DFT results

Nb6AlSnC2 (#225) / PBEsol / bulk modulus K 201 GPa
C10H10Ru (Pnma), +4.5% shear strain between [100] and [001] / LAK / electron effective mass m* 1.21 m_e
ScNi2TaO6 (R3) / HSE06 / C33 289.3 GPa / C44 91.38 GPa / largest local spin magnetic moment μ_spin 1.722 μ_B / isotropic Poisson ratio (VRH) 0.304 / longitudinal sound speed in the polycrystalline material 6.747 km s⁻¹ / transverse wave speed cT in a polycrystalline solid 3.583 km s⁻¹
CH4N2O (#18), at 1 GPa / RS-DDH / theoretical direct gap Eg,dir 9.044 eV
Ca6SO2I6 (#162) / r2SCAN+D3(BJ) / electron effective mass m* 0.76 m_e
C12H12Cl4N2Pt (#2) / HSE06+D3(BJ) (remark: doubtful: it includes the strain energy of another functional's geometry) / ΔHf -0.20 eV atom⁻¹
RuSn4 (#152) / PET-OMat-S (machine-learned potential) / ΔHf -0.10 eV atom⁻¹
Mn5CuGe2 (Amm2), -3% uniaxial strain along [010] / MACE-MPA-0 (machine-learned potential) / cell volume per atom 12.2 Å^3/atom
SrMoPO2 (#123), at 12 GPa / r2SCAN / cell volume per atom 14.6 Å^3/atom
TiAl3-type TaPd3 / PBEsol / average DOS within approximately ±0.2 eV of the Fermi level 0.357 states/eV per atom / average band velocity magnitude at EF 5.285 10⁵ m/s
MnWB (P4/mbm) / MACE-MPA-0 (machine-learned potential) / minimum optical phonon frequency ω_min at the Γ point (imaginary modes negative) 82.50 cm^-1
SrMg4Ge3 (#123) / PBEsol / bulk modulus K 51 GPa